Cs₃In₂I₇ [I4/mmm] was studied in r2SCAN+rVV10, where its E_form equals -1.19 eV atom⁻¹.